Simulation summary

r²SCAN gives the a-HfO2/crystalline Ta3HfN4 interface (remark: a learned potential made the glass; this method failed its lab check) an effective work function of 4.454 eV.
r²SCAN gives the a-ZrO2/largely disordered BeZn interface, with 7 O/nm² at the interface (remark: a learned potential made the glass; this method failed its lab check) an effective work function of 3.637 eV.
r²SCAN predicts that crystalline MoWC2 on amorphous Al2O3 with 2 O/nm² between them (remark: a learned potential made the glass; this method failed its lab check) has an effective work function of 4.858 eV.
r²SCAN predicts that the a-Al2O3/largely disordered Zr3Ca interface, with 4.5 O/nm² at the interface (remark: a learned potential made the glass; this method failed its lab check) has an effective work function of 3.364 eV.
r²SCAN predicts that the a-HfSiO4/Ni3Nb interface (remark: a learned potential made the glass; this method failed a lab check: effective work function on HfO₂) has an effective work function of 4.415 eV.
r²SCAN gives the a-Al2O3/crystalline Ni3Ru interface (remark: a learned potential made the glass; this method failed its lab check) an effective work function of 4.853 eV.
r²SCAN gives the a-HfO2/Ta3Zn interface (remark: a learned potential made the glass; this method failed a lab check: effective work function on HfO₂) an effective work function of 3.825 eV.